InCrS3, P substituting for S (PS) (next to 1 Cr and 2 In) in a sheet, 1 in 12
functional: vdW-DF-C09
remark: doubtful
conduction band minimum below the vacuum level: 5.8 eV

Sb2Se2Te (space group R-3m), Au substituting for Sb, 1 in 26
functional: PBEsol
remark: doubtful: it includes the strain energy of another functional's geometry
ΔE_sub: 1.0 eV

MnCoGe (space group Cmcm)
functional: N12
net magnetization: 1.1 Bohr magnetons per atom
experiment: MnCoGe (TiNiSi type, Pnma): saturation moment per atom 1.38 μB

Zn2SSe (space group Pm), N substituting for Se (NSe) (site 2 of 4), 1 in 8
functional: PBEsol
calculated largest E_g near the Fermi energy: 1.484 eV
calculated energy gap between occupied and unoccupied states: 0.000 eV

LaRuIrGa2 (space group I-4m2), (100) surface, 8.7 Å film
functional: PBEsol
surface energy: 1.8 J/m2

CaScTaIr2, (100) slab, about 9 Å thick, with Ru for the outermost Ir
functional: HSE06
calculated E_g: 0.0 eV

silver ditungstate (space group P-1), vanadium substituting for W (5-fold site), 1 in 8
functional: r2SCAN
unit cell dimension a: 6.008 Å
unit cell dimension b: 7.054 Å
unit cell dimension c: 7.492 Å
average bond length at the dopant site (5 nearest neighbors): 1.846 Å
ΔV/V (per-atom volumes): -1.839 %

SnNi2S3 (space group P-3m1)
functional: HSE06
remark: doubtful
net magnetization: 0.2 Bohr magnetons per atom